Simulation summary

r2SCAN run on BN (F-43m), Ti on B's site next to a vacancy of B, in the lowest form on its migration path (remark: not checked against measurements) finished: lowest eigenvalue of the elastic dipole tensor in charge state -2, with the Fermi level at the VBM (positive for lattice expansion) = 9.0 eV, intermediate principal value of the force dipole tensor (elastic dipole, positive for dilation of the crystal) in the -2 charge state, E_F at the valence band top = 33.9 eV, maximum principal elastic dipole, charge -2, E_F − E_VBM = 0 (positive for expansion) = 43.3 eV
DD-r²SCAN run on wurtzite GaN, pair made of Mn at the Ga position and S at the N position, charge-state-specific ground-state geometry (remark: the pair may not be bound; not checked against measurements) finished: lowest eigenvalue of the elastic dipole tensor in charge state +2, with the Fermi level at the VBM (positive for lattice expansion) = 7.1 eV, intermediate principal value of the force dipole tensor (elastic dipole, positive for dilation of the crystal) in the +2 charge state, E_F at the valence band top = 16.4 eV, maximum principal elastic dipole, charge +2, E_F − E_VBM = 0 (positive for expansion) = 23.5 eV
PBEsol run on c-BAs, Cl interstitial, ground-state configuration along the migration path (remark: not checked against measurements) finished: lowest eigenvalue of the elastic dipole tensor in charge state -1, with the Fermi level at the VBM (positive for lattice expansion) = 8.5 eV, intermediate principal value of the force dipole tensor (elastic dipole, positive for dilation of the crystal) in the -1 charge state, E_F at the valence band top = 9.4 eV, maximum principal elastic dipole, charge -1, E_F − E_VBM = 0 (positive for expansion) = 40.5 eV
DD-r²SCAN run on c-Si, pair made of a B substitutional and a Bi substitutional, charge-state-specific ground-state geometry finished: lowest eigenvalue of the elastic dipole tensor in charge state 0 (positive for lattice expansion) = -1.6 eV, intermediate principal elastic dipole component, charge 0 (sign convention: positive = expansive) = -1.6 eV, maximum eigenvalue of the elastic dipole tensor P_ij for q = 0 (positive = expansive) = 0.5 eV